Calculated properties

Formula	Symmetry	System	Functional	Remark	Energy of substitution [eV]
pyrite-type PbO2	Pa-3	bismuth incorporated on the lead sublattice, sublattice concentration 1/16	r²SCAN+rVV10	doubtful	-0.82
Zn2SiO4-V	Imma	Ga substituting for Si, 1 in 4	HSE06	doubtful: it includes the strain energy of another functional's geometry	5.07
Li2HgBr4	P-42m	Sb substituting for Hg, 1 in 4	r²SCAN+D3(BJ)-ATM	-	1.90
trigonal Ca2MgAg3	P-3m1	sodium incorporated on the calcium sublattice (site 2 of 3), sublattice concentration 1/12	HSE06	-	0.73
cubic TiVWMn	F-43m	chromium incorporated on the manganese sublattice, sublattice concentration 1/8	HSE06	doubtful: it includes the strain energy of another functional's geometry	-0.37
huanzalaite (MgWO4)	-	sodium incorporated on the magnesium sublattice, sublattice concentration 1/4	vdW-DF2	doubtful: it includes the strain energy of another functional's geometry	4.26
hexagonal Ti6PtSn2	P-62m	cadmium incorporated on the tin sublattice, sublattice concentration 1/6	PET-OMAD-S (machine-learned potential)	-	1.45
orthorhombic Ca2Ni3GaSi4	C222	silver incorporated on the nickel sublattice (4-fold site), sublattice concentration 1/9	rev-vdW-DF2	doubtful: it includes the strain energy of another functional's geometry	0.64